Calculated properties

Within scalar-relativistic Hartree-Fock, a free pair of neutral tantalum and mercury atoms (lowest electronic state found, relative to the separated-atom limit) (remark: not checked against measurements; lacks spin-orbit coupling, which matters here) is found to have an interatomic potential energy U(r) at r = 2 Å of 6.497 eV, an interatomic potential energy U(r) at r = 2.2 Å of 3.146 eV, an interatomic potential energy U(r) at r = 2.4 Å of 1.490 eV, an interatomic potential energy U(r) at r = 2.6 Å of 0.720 eV and an interatomic potential energy U(r) at r = 2.8 Å of 0.379 eV.
Within HSE06, Ga on Si's site near the interface of SiO2 on the polar faces of Al0.25Ga0.75N (6.0 Å into the amorphous SiO2 from interface 1, the metal face, (0001), of Al0.25Ga0.75N against SiO2, at a site bonded to 4 O) (remark: one site in one model) is found to have an integrated spin density in charge state -1 of 0.00 μ_B, a nearest-neighbour distance of the Ga atom (Ga–O), q = -1 of 1.757 Å and an intrinsic atomic orbital charge, Ga atom, q = -1 of 1.25 e.
Within DD-PBE0 on r2SCAN geometries, W_i in a-C:H with 36 at.% H (cell average, taking the minimum-energy configuration from each cell) (remark: not checked against measurements; the glass is a bond-switching model; an electronic state is unsure; inside a band) is found to have a (2+/+) defect level above the top of the valence band of -0.40 eV.
Within r2SCAN, C11b MoSi₂ with Ti substituted on Mo sites at the (103)[010] symmetric tilt grain boundary (solute concentration at the boundary of 1 atom/0.99 nm²) (remark: not checked against measurements) is found to have a ΔW_sep per solute atom (Rice-Wang), solute at the most stable site of either fracture surface, negative for embrittlement of -0.53 eV, a ΔW_sep (solute at its lowest-energy fracture-surface site) of -0.09 J m-2 and a surface segregation energy from a substitutional site in bulk MoSi₂, solute at its most stable site on either fracture surface (negative if bound) of -1.07 eV.
A Cl atom (bonded to Al, and to Hf of the surface) of intact adsorbed AlCl3 on fluorinated m-HfO₂(-111) at a coverage of 18.3 F atoms nm⁻² (θ = 0.76 nm⁻²) was studied in PBEsol ΔSCF on r2SCAN+rVV10 geometries (remark: not checked against measurements; the surface is metastable, as it has a lower form; a bond of the surface opens), where its Cl 2p3/2 BE shift (reference: Cl attached to Al in AlCl₃ vapor) equals 0.07 eV.
Within r2SCAN+rVV10, a single Hf adatom at a close-packed step of Cu(100) (remark: this method missed its lab check on barriers; the adatom is metastable, as it's lower once it enters or rearranges the surface) is found to have a hop barrier on the terrace at the top of the step of 0.594 eV, a diffusion barrier for hopping along the lower step edge of 0.347 eV, a downhill hopping barrier across the step, from the upper edge of 1.367 eV, an Ehrlich–Schwoebel barrier for hopping (step-descent saddle energy minus terrace saddle energy) of 1.019 eV, an Ea for step descent by exchange (initial state at the upper step edge) of 0.258 eV and a Schwoebel barrier for exchange at the step edge (descent saddle less terrace saddle) of -0.091 eV.
A pair made of an O-site vacancy and F replacing O (VO–FO) in ZrSiO₄ (zirconium(IV) silicate) (space group No. 141) (charge -2, spin 1/2, about Cs symmetry, nucleus: O with 1 Si at 1.62 Å and 2 Zr at 2.13 to 2.26 Å, 3.88 Å from the atom with the most spin, mean of 2 alike) was studied in r2SCAN on HSE06 geometries (remark: the sign means little, as η is near 1), where its ¹⁷O quadrupole coupling constant equals -2.37 MHz.
Ti substituting for Al at the Σ5 (210)[001] symmetric tilt grain boundary in CsCl-type RuAl (substituting on the most compressed Al site, one solute atom per 1.19 nm²) was studied in r2SCAN (remark: not checked against measurements), where its segregation energy relative to a substitutional site in bulk RuAl (negative = favorable segregation) equals 0.82 eV.
InSb (F-43m) with Al on 3.12% of the In sites (4.5×10²⁰ cm⁻³) (periodic array of neutral dopants, at the undoped r2SCAN+rVV10 lattice, no spin-orbit coupling) was studied in HSE06 on r2SCAN geometries (remark: this method missed its lab check), where its calculated doping-induced change in the separation of the host-like conduction and valence band edges equals 0.020 eV.
Within r2SCAN, a pair made of N replacing O and La replacing Hf (NO–LaHf) in HfZrO₄ (hafnium zirconate) (space group No. 7) (polar orthorhombic phase, Hf and Zr in alternate (001) planes, charge +2, on the O site with 2 Hf at 2.12 to 2.24 Å and 2 Zr at 2.15 to 2.26 Å, atom: Hf with 7 O at 1.96 to 2.80 Å and 1 N at 2.13 Å, 2.1 Å from the defect) is found to have a ground-state Bader charge of Hf of 2.56 e and a Hf Bader charge variation ΔQ with respect to the perfect lattice of -0.10 e.
Within one-shot HSE06 on r2SCAN+rVV10 orbitals and geometries, a free-standing (01-11) film of 6 cation layers cut from hexagonal (P-3m1) La₂O₃ (3.9 × 3.9 × 6.1 Å cell setting, +2% equibiaxial strain, adsorbate-free) (remark: not checked against measurements; the k-mesh can miss a band edge) is found to have an ionisation potential averaged over the two faces of 5.66 eV, an E_vac − E_CBM averaged over both faces of 0.97 eV and a calculated energy band gap (counting any surface states) of 4.69 eV.
SiH₃SiH₂SiH₂ adsorbed at 4.0 N(CH₃)₂ nm⁻² precoverage on the Si-terminated tetragonal WSi₂(112) surface (periodic surface cell of 1.24 square nanometres) was studied in optB88-vdW//rev-vdW-DF2 (remark: the same calculation in rev-vdW-DF2 missed its lab check on clean surfaces), where its formation energy relative to SiH₄(g) and H₂(g) equals -0.51 eV and its coverage-induced change in adsorption energy from the clean surface (positive if weaker) equals 0.59 eV.
An O atom (in C8H21HfO4; bonded to H, C and Hf; donating an H bond to O) of reacted Hf(OEt)4 (turned into C8H21HfO4 (with H from the slab, on O)) on low-cristobalite SiO₂ (101) facet terminated by single silanols at 4.9/nm² (θ = 0.61 nm⁻²) was studied in r2SCAN ΔSCF on r2SCAN+rVV10 geometries (remark: not checked against measurements; other products may be lower), where its core-level O 1s binding-energy shift (relative to O bonded to C and Hf in gaseous Hf(OEt)4, a mean over 4 such atoms) equals 2.20 eV, its initial-state part of the O 1s shift (relative to O bonded to C and Hf in gaseous Hf(OEt)4, a mean over 4 such atoms) equals 2.16 eV and its final-state (screening) part of the O 1s shift (relative to O bonded to C and Hf in gaseous Hf(OEt)4, a mean over 4 such atoms) equals 0.04 eV.
the dissociation of adsorbed SiH₂ into adsorbed SiH and H on Pt(111) was studied in RPBE//rev-vdW-DF2 (remark: the saddle is mainly another motion than the bond's breaking), where its forward activation barrier from the adsorbed reactant equals 0.04 eV.
Within PBEsol on rescaled r2SCAN geometries, an added sulfur atom in amorphous TiN (one periodic cell, energetically preferred site, d(Ti) = 2.43, 2.46, 2.47, 2.48, 2.52, 2.59 Å, ZPE-uncorrected) (remark: not checked against measurements; a site's energy may be too low, if the glass itself settled; a most stable site has a host atom moved to another place, and a lower one may have been missed; a learned potential made the glass) is found to have an E_sol (most stable site, per atom, vs. triplet S₂ gas) of -3.18 eV.
the gas-phase insertion SiBr4 + GeH2 → GeH2BrSiBr3 was studied in r2SCAN-D4//ωB97X-D3(BJ), where its heat of reaction ΔH at 298 K equals -191.4 kJ/mol.
Within r2SCAN+rVV10, polar orthorhombic (Pca21) HfO2 with Ti on 12.5% of the cation sites (clamped to the polar phase's (001) plane at +2% biaxial strain, in its own lowest orientation, one quasi-random Hf28Ti4O64 cell) is found to have an effective coordination of Ti atoms of 5.6, an average length of bonds to Ti of 1.991 Å, an effective coordination of Hf atoms of 6.5, an average length of bonds to Hf of 2.128 Å, an effective coordination of O atoms of 3.2 and an average length of bonds to O of 2.107 Å.
the reaction of the F⁻ anion with ScF₂(H₂O)–NHSc(OH)₂(H₂O) (model compound for ScN) that cleaves the Sc–N linkage in water (3 extra explicit H2O, [etchant] = 1 M, incoming ligand coordinates to the metal first) was studied in LC-ωPBE-D3(BJ)/SMD//B3LYP-D4 (remark: this method missed its lab check; the change with temperature is unreliable; the metal has fewer neighbors than in many solids, so may react far more easily than its film; the metal may hold too few waters; ωB97M-V's barriers on metals are below measured ones; forms with a further bridge, which can be much lower, were left out), where its common logarithm of the transition-state theory (TST) rate per bond per second in 1 molar etchant at 80 °C equals 5.5.
Al replacing Ge (AlGe) in α-quartz germanium(IV) oxide (space group No. 152) (charge 0, spin 1/2, about C1 symmetry, nucleus: O with 1 Ge at 1.82 Å and 1 Al at 1.87 Å, with the most spin) was studied in HSE06 (remark: HSE06, which gave the structure, may spread the hole too far), where its p-orbital spin population in the atom's PAW sphere equals 0.648 electrons.
Mg on Al's site next to Mg on Al's site in theta-Al2O3 (space group C2/m) (charge +1, spin 3/2, on the Al site with 4 O at a mean 1.77 Å and the Al site with 6 O at a mean 1.93 Å, about C1 symmetry, nucleus: O with 3 Al at 1.79 to 1.97 Å, 4.74 Å from the atom with the most spin) was studied in HSE06, where its oxygen-17 hyperfine interaction tensor eigenvalue closest to zero equals -1.96 MHz, its intermediate-magnitude principal value of the ¹⁷O hyperfine tensor equals -2.02 MHz, its largest-magnitude principal value of the ¹⁷O hyperfine tensor equals -51.9 MHz and its A_iso^core(¹⁷O) equals 13.9 MHz.
Within r2SCAN, a free-standing 0.39 nm thick (111) film of HfN (space group Fm-3m) (3 atomic layers, both faces Hf-terminated) (remark: magnetic here, unlike the bulk, perhaps spuriously) is found to have a density of states at the Fermi level of 0.422 states/(eV atom).
Within rev-vdW-DF2, polar α-In₂Se₃-type monolayer Al₂Se₃ covered with a monolayer of HfSe₂ (commensurate 1×1 on 1×1 cell with the polar layer strained, its dipole moment away from HfSe₂, contact on its octahedrally coordinated side) (remark: not checked against measurements; sensitive to the choice of valence shells) is found to have a layer-layer binding energy of 19.02 meV/Å^2 and a vdW gap d_vdW (atomic plane to atomic plane) of 3.090 Å.
Within HSE06 on r2SCAN geometries, an O atom (bonded to 3 Ga; 2.78 Å from the defect) at interstitial H (charge -1; as H on metal; nearest metals Zn at 1.7 Å, Ga at 1.7 Å, Ga at 2.8 Å, Ga at 3.0 Å and Ga at 3.4 Å) in amorphous Ga-Zn-O with Ga:Zn = 2:1 (remark: such values missed their lab check; a learned potential made the glass; usually not the lowest form at this charge) is found to have a C_Q(¹⁷O) of 6.16 MHz.
Within r2SCAN+rVV10, the etch step CH2F2(g) → CH2F (on 1 Si) + F (on 1 Si) (CH2F2 breaking its C-F bond) on 2×2 Si(111) (adatoms plus rest atoms), clean (in-plane supercell area: 1.54 nm2) is found to have an interatomic F-C distance in the activated complex (bond cleaved by the reaction) of 1.75 Å and a minimum possible magnitude of the TS imaginary frequency of 441 1/cm.